Br5Cs2HfI [I4mm] / vdW-DF-cx / hole mass (harmonic mean over directions) 0.840 m_e
AlBaF6Li [P312] / SCAN+rVV10 (remark: doubtful) / hole mass (harmonic mean over directions) 3.236 m_e
AlGa3S6 [Cm] / vdW-DF2 / hole mass (harmonic mean over directions) 0.707 m_e / energy of mixing from Ga2S3 and Al2S3 in the I41md structure 1.509 meV/atom
CaO6Ra2Se [Fm-3m] / DFT-PBEsol (remark: doubtful) / hole mass (harmonic mean over directions) 2.155 m_e
Pt2SSe7Sn2 [Cm], freestanding sheet, 2 layers thick / TASK / hole mass (harmonic mean over directions) 0.454 m_e
PtS2 [R-3m], sheet, 1 layer / HSE06+D3 (remark: doubtful) / hole mass (harmonic mean over directions) 0.785 m_e
Pb4S4Se3Sn4Te [Cm] / N12 (remark: doubtful: the gap is so narrow that the bands may be inverted) / hole mass (harmonic mean over directions) 0.123 m_e
InSbSe3 [Cmc21], freestanding sheet, 2 layers thick / TM / hole mass (harmonic mean over directions) 0.322 m_e
Nb2PtS10Sn2 [Cm] / HISS (remark: doubtful) / hole mass (harmonic mean over directions) 0.680 m_e
Cs3H3KNa2P3 [R3] / DFT-r2SCAN / hole mass (harmonic mean over directions) 1.512 m_e / energy of mixing from CsNaPH and CsKPH in the P3m1 structure 0.278 meV/atom
Ca2SrTe3 [Immm] / DFT (LDA) / hole mass (harmonic mean over directions) 0.297 m_e / shear modulus (Hill average) 26.01 GPa / Young's modulus (Hill average) 64.83 GPa / Poisson's ratio (Hill average) 0.246 / longitudinal speed of sound in a polycrystal 3.999 km/s
LiAg3ZrSe4 [P-43m] / DFT-r2SCAN / hole mass (harmonic mean over directions) 0.627 m_e